With r²SCAN+U, we obtain for Fr3CeF7 (space group Cm) a 5d orbital population per Ce atom (occupied states) of 1.2, a DOS-weighted average of E − E_VBM over occupied Ce 5d states of -1.72 eV, a 4f orbital population per Ce atom (occupied states) of 0.7, a DOS-weighted average of E − E_VBM over occupied Ce 4f states of -0.74 eV, a 2p orbital population per F atom (occupied states) of 5.6 and a DOS-weighted average of E − E_VBM over occupied F 2p states of -0.83 eV. With r²SCAN+U, we obtain for TlV₄O₁₀ (space group P-1, #2) a 6s orbital population per Tl atom (occupied states) of 1.9, a DOS-weighted average of E − E_VBM over occupied Tl 6s states of -3.47 eV, a 6p orbital population per Tl atom (occupied states) of 0.4, a DOS-weighted average of E − E_VBM over occupied Tl 6p states of -4.62 eV, a 3d orbital population per V atom (occupied states) of 2.9 and a DOS-weighted average of E − E_VBM over occupied V 3d states of -4.74 eV. With r²SCAN+rVV10, we obtain for Na₃MgIn₃Br₈ (space group R-3m, #166) a 5s orbital population per In atom (occupied states) of 1.9, a DOS-weighted average of E − E_VBM over occupied In 5s states of -2.51 eV, a 5p orbital population per In atom (occupied states) of 0.8, a 4p orbital population per Br atom (occupied states) of 5.6 and a DOS-weighted average of E − E_VBM over occupied Br 4p states of -2.50 eV. With r2SCAN, we obtain for ZrNiRhAl (space group F-43m, #216) a 4d orbital population per Zr atom (occupied states) of 3.1, an occupied Zr 4d band center relative to the Fermi level of -3.01 eV, a 3d orbital population per Ni atom (occupied states) of 8.8, an occupied Ni 3d band center relative to the Fermi level of -2.36 eV, a 4d orbital population per Rh atom (occupied states) of 8.3 and an occupied Rh 4d band center relative to the Fermi level of -3.16 eV. With r2SCAN, we obtain for KY₂Ti₂O₅S₂ (space group P4/mmm, #123) a 2p orbital population per O atom (occupied states) of 4.9, an occupied O 2p band center relative to the Fermi level of -6.14 eV, a 3p orbital population per S atom (occupied states) of 5.0 and an occupied S 3p band center relative to the Fermi level of -3.75 eV. Calculations on ScTi₂ZnN (space group P4/mmm, #123) with r2SCAN yield a 2p orbital population per N atom (occupied states) of 4.2 and an occupied N 2p band center relative to the Fermi level of -5.14 eV. Calculations on La₂Pd₄PtSn₃ (space group P-4m2, #115) with r2SCAN yield a 5d orbital population per Pt atom (occupied states) of 9.1, an occupied Pt 5d band center relative to the Fermi level of -2.78 eV, a 5s orbital population per Sn atom (occupied states) of 1.4, an occupied Sn 5s band center relative to the Fermi level of -7.78 eV, a 5p orbital population per Sn atom (occupied states) of 2.7 and an occupied Sn 5p band center relative to the Fermi level of -2.96 eV. Calculations on ordered Rb₂Te₀.₈S₀.₂ (space group I4/m, #87) with r²SCAN+rVV10 yield a 3p orbital population per S atom (occupied states) of 5.4 and a DOS-weighted average of E − E_VBM over occupied S 3p states of -0.28 eV. With r2SCAN, we obtain for Na2LaAtO6 (space group R-3) a 2p orbital population per O atom (occupied states) of 4.9 and a DOS-weighted average of E − E_VBM over occupied O 2p states of -1.49 eV. Calculations on InTaF₆ (space group Fm-3m, #225) with r2SCAN yield a 5s orbital population per In atom (occupied states) of 2.0, a DOS-weighted average of E − E_VBM over occupied In 5s states of -0.46 eV, a 5p orbital population per In atom (occupied states) of 0.3, a DOS-weighted average of E − E_VBM over occupied In 5p states of -4.82 eV, a 5d orbital population per Ta atom (occupied states) of 2.0 and a DOS-weighted average of E − E_VBM over occupied Ta 5d states of -5.57 eV. With r2SCAN, we obtain for La₃Fe₂Ge₂N₃ (space group I4/mmm, #139) a 5d orbital population per La atom (occupied states) of 1.5, an occupied La 5d band center relative to the Fermi level of -2.75 eV, a 4f orbital population per La atom (occupied states) of 0.2, an occupied La 4f band center relative to the Fermi level of -2.17 eV, a 3d orbital population per Fe atom (occupied states) of 6.8 and an occupied Fe 3d band center relative to the Fermi level of -2.52 eV. With r2SCAN, we obtain for Cu₂GaAlSe₄ (space group I-4, #82) a 3d orbital population per Cu atom (occupied states) of 9.8, a DOS-weighted average of E − E_VBM over occupied Cu 3d states of -1.72 eV, a 4s orbital population per Ga atom (occupied states) of 1.1, a DOS-weighted average of E − E_VBM over occupied Ga 4s states of -7.90 eV, a 4p orbital population per Ga atom (occupied states) of 1.7 and a 3p orbital population per Al atom (occupied states) of 1.6. With r2SCAN, we obtain for CuAg₂Zn₆ (space group C2/c, #15) a 3d orbital population per Cu atom (occupied states) of 9.8, an occupied Cu 3d band center relative to the Fermi level of -3.26 eV, a 4d orbital population per Ag atom (occupied states) of 9.9, an occupied Ag 4d band center relative to the Fermi level of -5.38 eV, a 3d orbital population per Zn atom (occupied states) of 10 and an occupied Zn 3d band center relative to the Fermi level of -7.77 eV. Calculations on SnAs₂O₇ (space group P2₁/c, #14) with r2SCAN yield a 5s orbital population per Sn atom (occupied states) of 0.6, a DOS-weighted average of E − E_VBM over occupied Sn 5s states of -7.03 eV, a 5p orbital population per Sn atom (occupied states) of 0.9, a DOS-weighted average of E − E_VBM over occupied Sn 5p states of -4.45 eV, a 4s orbital population per As atom (occupied states) of 0.5 and a DOS-weighted average of E − E_VBM over occupied As 4s states of -8.56 eV. With r2SCAN, we obtain for Ba2MgAg4Ge3 (space group P-4m2) a 5p orbital population per Ba atom (occupied states) of 6.0, an occupied Ba 5p band center relative to the Fermi level of -13.49 eV, a 4d orbital population per Ag atom (occupied states) of 9.8, an occupied Ag 4d band center relative to the Fermi level of -5.06 eV, a 4s orbital population per Ge atom (occupied states) of 1.7 and an occupied Ge 4s band center relative to the Fermi level of -8.22 eV. Calculations on Ga(NO2)(NO3)4 (space group C2) with r²SCAN+rVV10 yield a 4s orbital population per Ga atom (occupied states) of 0.6, a DOS-weighted average of E − E_VBM over occupied Ga 4s states of -7.74 eV, a 4p orbital population per Ga atom (occupied states) of 0.9, a DOS-weighted average of E − E_VBM over occupied Ga 4p states of -6.63 eV, a 2p orbital population per N atom (occupied states) of 1.9 and a DOS-weighted average of E − E_VBM over occupied N 2p states of -8.40 eV.